First-principles data

[r2SCAN+rVV10] trigonal Co₂PtTe₆ in P3̄1m: C_abs/V of a small sphere in water (400–700 nm) = 16 μm²/μm³, C_abs/V of a small sphere in water (700–1350 nm) = 5.2 μm²/μm³
[r2SCAN+rVV10 shifted to the HSE06 gap] Ca3PI3 in I4132: direct absorption onset at α = 10 μm⁻¹ = 3.43 eV, absorption coefficient at 589 nm from direct transitions = 0.00 per μm, ideal solar cell efficiency η (thickness L = 0.5 μm, direct absorption) = 3.8 %